{"compound": "Ti2AlN(0001) [P6_3/mmc] deposited on NaNO3(0001) [R-3c]", "method": "r2SCAN+rVV10", "shortest distance across [Å]": 1.92, "interface dipole [eV]": 1.27}
{"compound": "YSi2(10-10) [P6/mmm] deposited on RuSi(110) [P2_13]", "method": "r2SCAN+rVV10", "shortest distance across [Å]": 2.29, "interface dipole [eV]": -0.66}
{"compound": "AgCd2GaS4(100) [Pmn2_1] deposited on BiPO4(10-10) [P3_121]", "method": "r2SCAN+rVV10", "shortest distance across [Å]": 1.90}
{"compound": "Ta2N(10-10) [P-31m] deposited on C(110) [Fd-3m]", "method": "r2SCAN+rVV10", "shortest distance across [Å]": 2.05}